trigonal WMoSeTe3 (P3m1, No. 156), -2.4% biaxial strain in the (0001) plane; rev-vdW-DF2; strain normal to the (0001) plane 1.199 %